First-principles data

At the transition-state theory on ωB97M-V//r²SCAN+rVV10 level, the reaction C4H9S* → C4H8 + S* + H* at a full inhibitor layer of butanethiol (bound by BuSH + OH* → C4H9S* + H2O; 3.8 per nm²) on m-HfO2(-111) with surface hydroxyls present as bridging OH (2.3 nm⁻²) and terminal OH (2.3 nm⁻²) (supercell area of 1.31 nm²) (remark: r2SCAN+rVV10 missed its lab check on layers' densities and losses; with estimated vibrations) shows a log10 of the rate constant of the forward reaction in s⁻¹ (250 °C) of -15.5.
According to optB88-vdW//r²SCAN+rVV10, the reaction [C6H5O]* + HfCl4 → Cl* + [C6H5O]HfCl3 at a full inhibitor layer of phenol (bound by phenol + OH* → C6H5O* + H2O; 4.1 per nm²), less one molecule per cell, on a-SiO2 (4.1 OH/nm²) (supercell area of 1.45 nm²) (remark: not checked against measurements; one patch of a glass that a learned potential made; the slab has a lower form) has a reaction energy (from the separated reactants to the adsorbed products) of -0.28 eV and a reaction energy (from the separated reactants to the separated products) of 0.76 eV.